Simulation summary

Task: estimate the rMS-RPBEl result for a nanosheet of Ta5 Te2 in I4/mmm (2 layers thick).
Answer: density of states within about 0.2 eV of the Fermi level 0.686 states/eV per atom

Task: estimate the DFT (PBEsol) result for Co2 N2 Sr1 in I4/mcm.
Answer: lowest optical phonon at the zone centre (negative if imaginary) 81.15 cm⁻¹

Task: estimate the DFT-LDA result for the (11-20) face of Be2 Hf1 in P6/mmm (film 9.4 angstroms in thickness).
Answer: density of states within about 0.2 eV of the Fermi level 0.960 states/eV per atom

Q: What does HSE06 hybrid DFT give for the neutral Zn vacancy in C1 Mn2 Zn1 in P63/mmc (supercell of 32 atoms)?
A: The density of states within about 0.4 eV of the Fermi level is 0.306 states/eV per atom, the spin polarisation near the Fermi level is -10.25 %, the net spin moment of the cell is 46.22 μB and the largest spin moment on one atom is 3.100 μB.

Q: What does DFT (PBEsol) give for Nb substituting for Pd in delafossite PdCoO2 in R-3m (1 in 7)?
A: The substitution energy is -1.54 eV.

Q: What does r2SCAN+D3(BJ)-ATM give for Cd1 Se2 Te2 Zn3 in P3m1?
A: The theoretical band gap is 0.44 eV.

Task: estimate the r2SCAN+rVV10 result for the (010) face of ordered Si0.5Ge0.5O2 in Cmmm (film 9.2 angstroms in thickness).
Answer: electron affinity 5.32 eV

Task: estimate the HSE06 hybrid DFT result for As2 Li3 Y1 in C2/m.
Answer: theoretical widest gap near the Fermi level 0.632 eV and theoretical gap between filled and empty levels 0.632 eV